Calculated properties

VSiO3 [C2/c], (110) surface, ending in O over V by r2SCAN+U -> empty surface state depth below EC 1.04 eV, tensile surface stress τ averaged over in-plane directions 1.3 N/m
CuAlTeSe (010) surface [#9], top layer Cu, then AlTeSe by DFT-r2SCAN -> empty surface state depth below EC 0.36 eV, tensile surface stress τ averaged over in-plane directions 0.4 N/m
Ba5Mo2N7 (010) surface [#2], top layer Ba, then N by DFT-r2SCAN (remark: The ionisation energy lies outside the usual range, so it may be wrong) -> empty surface state depth below EC 0.50 eV, tensile surface stress τ averaged over in-plane directions -0.4 N/m
cubic rubidium trifluorocadmate (210) surface, top layer half a layer of RbF, then CdF2 by DFT-r2SCAN -> empty surface state depth below EC 0.34 eV, tensile surface stress τ averaged over in-plane directions 0.4 N/m